DFT results

Crystal; Symmetry; Case; Functional; Density of states N(E) averaged over approximately EF ± 0.4 eV [states/eV per atom]
PdNiGe; P4/nmm, #129; Mg_{Ni} center, 1/8 substitution; PBEsol; 0.380